CdMgS2 (C2/m, monoclinic) / DFT-r2SCAN / Pugh's ratio B/G: 3.18 / longitudinal speed of sound: 4.95 km/s / shear-wave speed cs: 2.33 km/s / Debye-averaged speed of sound: 2.62 km/s / T_Debye: 276 K / amorphous limit of the lattice thermal conductivity: 0.67 W/m·K